Simulation summary

RPA+ on r2SCAN's orbitals run on 3C-SiC, Ruᵢ diffusion, doubly positive (remark: this method missed its lab check) finished: Em (3D) = 3.42 eV
r²SCAN run on Hf3GeO8 in I-42m, (001) surface, ending in 2 O over HfGe and, on the other side, ending in 2 O over 2 Hf finished: mean surface excess energy per unit area = 1.38 J/m^2, height of occupied surface states above the valence-band maximum (VBM) = 0.37 eV, energy of the lowest unoccupied surface state below the CBM = 0.42 eV, mean direction-averaged surface stress (tensile positive) = 3.4 N/m
r²SCAN run on PrMoO4Br in P-1, (100) surface, ending in O over O and Br finished: surface energy per unit area = 0.34 J/m^2
r²SCAN run on PtMn₂Ti in No. 123 finished: bandgap calculated with spin–orbit coupling (SOC) = 0.00 eV
HSE run on (100)-oriented TiBa₂S₄ surface in No. 62, outermost layer S (out of BaS), subsurface Ba (out of BaS), Ba, 2 S, S, Ti, Ti, S, 2 S, Ba, BaS, BaS and Ba, from the bulk band edges finished: ionization potential (IP) = 5.22 eV
HSE run on Ba₂GeO₄ in No. 14, substitutional Fe impurity at the Ge site finished: ε(2+/+) − Ev = 0.64 eV, Ec − ε(2+/+) = 5.18 eV, ε(+/0) − Ev = 1.43 eV, Ec − ε(+/0) = 4.39 eV, ε(0/-) − Ev = 2.21 eV, Ec − ε(0/-) = 3.61 eV
r2SCAN with HSE06 band edges run on MoSrO₄ in No. 14 finished: Fermi-level limit for hole doping measured upward from the top of the valence band = 2.07 eV
r2SCAN+rVV10 run on (010)-oriented K₃OCl surface in No. 62, outermost layer K, subsurface O, from the bulk band edges finished: ionization potential (IP) = 2.51 eV
r²SCAN run on ordered Cd₀.₇₅Zn₀.₂₅S in No. 215, neutral missing Zn atom, Zn-rich chemical potentials finished: formation energy E_f = 4.69 eV
r²SCAN run on RuCa₂O₄ in No. 14, calcium–ruthenium anti-site defect pair, charge: 0 finished: defect formation energy E_form of a closely spaced antisite pair = 2.90 eV
r²SCAN run on (CrₓNb₁₋ₓ)₂B₃ (x = 0.25) in No. 63, configurationally random alloy finished: mean atomic volume = 9.7 Å³ per atom
HSE run on monoclinic HfO2 in P21/c, Zr on Hf's site next to a vacancy of Hf (remark: the host may rearrange around Zr_Hf–v_Hf(-1); the host may rearrange around v_Hf(-1)) finished: E_bind (isolated defects minus complex) for (Zr_Hf-v_Hf)⁻ formed from Zr_Hf⁰ + v_Hf⁻ = 0.09 eV
r2SCAN+U run on Cu2CoB2O6 in P21/c, (10-1) surface, ending in O over 2 Cu and 2 O finished: calculated forbidden gap width at the crystal surface = 0.75 eV
r2SCAN with HSE06 band edges run on VMg₂N₃ in No. 36, substitutional Mo impurity at the vanadium site (remark: further charges may be stable) finished: ZPL position for hole capture by a center of charge 0 = 2.42 eV, lattice relaxation energy for hole capture by the 0 charge state = 0.45 eV, ⟨ħω⟩ (h⁺ capture, initial q = 0) = 84 meV, Huang–Rhys factor S (lower bound, hole capture, q = 0) = 5.4, classical activation energy for non-radiative capture of a hole by the defect with charge 0 = 2.15 eV, emission maximum assuming radiative hole capture by a center of charge 0 = 1.97 eV
r²SCAN run on (010)-oriented Ni₄CeSi surface in No. 65, outermost layer CeSi, subsurface Ni finished: electron work function = 3.08 eV
r2SCAN+U run on (110)-oriented VZrBa₂O₆ surface in No. 139, outermost layer Ba₂O₂, subsurface ZrVO₄, from the bulk band edges finished: ionization potential (IP) = 2.31 eV